Calculated properties

| crystal | case | theory | remark | d_min(Pt–Pt) [Å] | length of the longest platinum–platinum bond [Å] | surface–adsorbate Pt–Cl bond length [Å] |
|---|---|---|---|---|---|---|
| bare Pt(111) surface | surface Pt atom (bonded to 9 Pt, and to Cl of the adsorbate; level with the adsorbate-free surface's top heavy atom; one of 6 alike) beside the adsorbed product of the step SiH2Cl* → SiH2* + Cl* (earlier: SiH2Cl2 dissociates at its bond to Cl), coverage 0.94 per nm² | r2SCAN+rVV10 | the program warned about the relaxation's electronic state; the product may have lower forms | 2.69 | 3.02 | 2.48 |